Simulation summary

1. gaseous WOCl4(OH2), name: aquatetrachlorooxotungsten: B2GP-PLYP-D3(BJ)//ωB97X-D3(BJ) (remark: not checked against measurements) vertical ionization energy 10.78 eV, adiabatic ionization energy 9.88 eV, vertical electron affinity 2.98 eV, adiabatic electron affinity 3.31 eV, anion vertical detachment energy 3.56 eV
2. SiClN(CH3)2(a) → N(CH3)2(a) + SiCl(a), CoSi(100), Co/Si termination: rev-vdW-DF2 (remark: not checked against measurements) reaction energy (each species adsorbed separately) 0.15 eV
3. first transition state in the aqueous oxidation of the Ge-Si bond of Ge(SiH3)(OH)2-SiH3 (a cluster model of SiGe) by H2O2 with NH3, 3 further explicit waters, etchant at 1 mol/L, its parts already together, multistep oxidation; at this point: Si-O forms and H transfer: ωB97M-V/SMD//B3LYP-D4 Ge-Si Wiberg bond order (bond to the leaving group) 0.94, intrinsic atomic orbital charge on the central Ge 0.84 e, intrinsic atomic orbital charge on the leaving Si 0.46 e
4. gaseous CHCOH: PBE0-D3(BJ) C-H distance 1.06 Å, C-C distance 1.20 Å, C-O distance 1.30 Å, O-H distance 0.96 Å